compound, symmetry, theory, result
AcHCl₂, P6₃/mmc, HSE06, atomic volume 27.5 A^3/atom
tetragonal double perovskite Sr₂CdWO₆, I4/m, r²SCAN+rVV10, atomic volume 13.5 A^3/atom
RbHoCl₄, P2/c, r2SCAN, E_form -2.52 eV/atom
KPrGeSe₄, P2₁, PBE, crystal density 4.32 g/cc; energy above the convex hull of competing phases -19 meV atom⁻¹